First-principles data

| Formula | Space group | Functional | Result |
|---|---|---|---|
| cubic GaPtRuSc | F4̄3m | DFT-r2SCAN | minimum Ru–Ga interatomic distance 2.70 Å; minimum Sc–Pt interatomic distance 2.70 Å; minimum Sc–Ru interatomic distance 2.70 Å |
| BaGdCuFeO5 | P4mm | r2SCAN+U | minimum Fe–O interatomic distance 1.85 Å; minimum Cu–O interatomic distance 1.95 Å; minimum Gd–O interatomic distance 2.40 Å; minimum Ba–O interatomic distance 2.77 Å |
| CsMoF7 | Pa-3 | DFT-r2SCAN | minimum Mo–F interatomic distance 1.87 Å; minimum Cs–F interatomic distance 3.07 Å |
| orthorhombic F₃O₄SSb | P2₁2₁2₁ | r2SCAN+rVV10 | minimum S–O interatomic distance 1.41 Å; minimum Sb–F interatomic distance 1.85 Å |
| rhombohedral BaCa₂La | R3m | DFT-r2SCAN | minimum Ca–La interatomic distance 3.87 Å; shortest Ba–Ba bond length 4.01 Å |
| In2Cr2F7 | Cmmm | r2SCAN+U | minimum Cr–F interatomic distance 2.06 Å; minimum In–F interatomic distance 2.22 Å |
| hexagonal CuSe₂ | P6₃/mmc | DFT-r2SCAN | shortest Se–Se bond length 2.35 Å; minimum Cu–Se interatomic distance 2.55 Å |
| monoclinic Mn₇Zr₆ | C2/m | DFT-r2SCAN | shortest Mn–Mn bond length 2.59 Å; shortest Zr–Zr bond length 2.83 Å |
| triclinic Na₂Cu(C₅O₅)₂·6H₂O | P1̄ | r2SCAN+rVV10 | minimum H–O interatomic distance 0.96 Å; minimum C–O interatomic distance 1.24 Å; minimum Cu–O interatomic distance 1.93 Å; minimum Na–O interatomic distance 2.33 Å |
| monoclinic Ba₂O₆PuTa | C2/m | DFT-r2SCAN | minimum Ta–O interatomic distance 2.00 Å; minimum Pu–O interatomic distance 2.32 Å; minimum Ba–O interatomic distance 2.73 Å |
| PbCeCuSe4 | P21/m | DFT-r2SCAN | minimum Cu–Se interatomic distance 2.37 Å; minimum Pb–Se interatomic distance 2.91 Å; minimum Ce–Se interatomic distance 2.95 Å |
| rhombohedral Au₃MgZn₃ | R3̄ | DFT-r2SCAN | minimum Au–Zn interatomic distance 2.59 Å; minimum Mg–Au interatomic distance 2.77 Å |